First-principles data

Crystal & Case & Theory & Remark & Equilibrium length of the product's newly created Zn-O bond [angstrom] \\
\hline
low-cristobalite SiO$_{2}$(101) carrying 4.9 single (Q³) SiOH groups per 100 Å² & reaction La-O-H* + ZnEt2 → La-O-ZnEt* + C2H6 (next cycle's ligand exchange; following O-H* + LaCp3 → O-La(C5H5)2* + CpH and then O-La(C5H5)2* + H2O → O-La(C5H5)(OH)* + CpH and then O-La(C5H5)(OH)* + H2O → O-La(OH)2* + CpH; the grafted La is bonded to two O and two OH of the surface), 1.63 nm² cell & r2SCAN+rVV10 & the starting surface has a lower form & 1.97 \\